DFT results

| Crystal | Symmetry | Case | Functional | Mean radial displacement of the defect's first coordination shell (positive outward) [angstrom] | Maximum change in position of a host atom [angstrom] |
|---|---|---|---|---|---|
| Al2CNTi4 | P-3m1 | neutral nitrogen vacancy, 32-atom supercell | DFT-PBE | 0.059 | 0.061 |
| Zr2CN | P-3m1 | neutral Zr vacancy (next to 3 C and 3 N), 36-atom cell | DFT-PBE | 0.142 | 0.168 |
| AlGaIn2O6 | R3 | neutral gallium vacancy, 40-atom supercell | DFT-PBE | 0.224 | 0.344 |
| CoHfNiSi2 | I-4m2 | neutral silicon antisite on the nickel site, 25-atom supercell | DFT-PBE | 0.108 | 0.115 |
| Al3NO3 | R-3m | neutral oxygen vacancy, 28-atom supercell | DFT-PBE | -0.032 | 0.133 |
| Al3As2In3Sb4 | P3m1 | neutral aluminum antisite on the indium site (site 1 of 3), 48-atom supercell | DFT-r2SCAN | -0.130 | 0.159 |
| SnSi4C3Ge2 | Cm | neutral C vacancy (site 1 of 3), 30-atom cell | DFT-PBE | 0.198 | 0.748 |
| Ge4SiSn3 | P3m1 | neutral germanium vacancy (site 2 of 4), 32-atom supercell | DFT-PBE | -0.363 | 0.605 |
| MnGa2O4 | Fd-3m | neutral Mn vacancy, 28-atom cell | DFT-PBE | 0.123 | 0.239 |
| C2GeSi2Sn | I-4m2 | neutral germanium vacancy, 54-atom supercell | DFT-PBEsol | -0.248 | 0.426 |
| CaNi2P2 | I4/mmm | neutral nickel vacancy, 25-atom supercell | DFT-PBEsol | 0.001 | 0.059 |
| trirutile CoO6Ta2 | - | neutral cobalt antisite on the tantalum site, 36-atom supercell | DFT-r2SCAN | 0.068 | 0.156 |
| Pt3S2Se4 | P3m1 | neutral sulfur vacancy (site 1 of 2), 36-atom supercell | r2SCAN+D3(BJ) | 0.089 | 0.208 |
| AlAs2Ga | P3m1 | neutral aluminum vacancy (site 2 of 3), 48-atom supercell | DFT-PBEsol | -0.178 | 0.237 |
| Br6IrRu | P-31m | neutral bromine vacancy, 24-atom supercell | r2SCAN+D3(BJ) | 0.084 | 0.265 |
| As5In6P | P1 | neutral indium vacancy (site 6 of 6), 24-atom supercell | DFT-r2SCAN | -0.171 | 0.221 |
| BN | P-6m2 | neutral boron vacancy (site 2 of 2), 48-atom supercell | rVV10 | 0.074 | 0.074 |
| Si2TiZr | Pmc21 | neutral zirconium vacancy, 32-atom supercell | DFT-PBE | -0.123 | 0.162 |
| Si3Sn | P3m1 | neutral tin vacancy, 36-atom supercell | DFT-PBE | -0.515 | 0.715 |
| Br3CsPb | I4/mcm | neutral lead vacancy, 30-atom supercell | DFT (LDA) | -0.118 | 0.794 |
| CHf2N2Ti | Imm2 | neutral hafnium antisite on the titanium site, 30-atom supercell | DFT-PBE | 0.027 | 0.035 |
| AsGaInSb | P3m1 | neutral gallium vacancy (next to 4 As), 36-atom supercell | DFT-PBE | -0.071 | 0.471 |
| W3MoB8 | P3m1 | neutral Mo vacancy, 48-atom cell | DFT-PBEsol | -0.046 | 0.084 |
| 2H-MoS2 | - | neutral sulfur vacancy, 24-atom supercell | PBE+D3(BJ) | -0.026 | 0.039 |